Simulation summary

| crystal | space group | system | theory | calculated blueshift of the optical absorption onset from the electronic band gap [eV] | spread of the absorption onset energy E_onset between polarisations [eV] | abs. coeff. (589 nm) [per μm] | maximum theoretical power conversion efficiency (PCE) of a solar absorber layer 500 nm thick [%] | index of refraction at 589 nm | birefringence at 589 nm |
|---|---|---|---|---|---|---|---|---|---|
| K2FeAuF6 | Fm-3m | gap: HSE06, wavelength: 589, thickness: 500 | an independent-particle absorption spectrum (r2SCAN+U, shifted to HSE06's gap) | 0.48 | 0.00 | 0.00 | 2.2 | 1.72 | 0.010 |